First-principles data

Calculations on ZrTi3O8 (space group Cm) (+2% uniaxial strain along [100]) with DFT-PBEsol yield a strain energy of 1.332 meV atom⁻¹ and a σ (uniaxial, tension positive) of 1.914 GPa.
With PET-OMAD-S (machine-learned potential), we obtain for HfZrO4 (space group Pc) (+0.75% biaxial strain in the (100) plane) a strain energy of 1.528 meV atom⁻¹ and a half-trace of the in-plane stress tensor (compression negative) of 2.823 GPa.